compound; functional; magnetization M [μB/atom]
elpasolite CoF6KRb2; DFT (r2SCAN); 0.00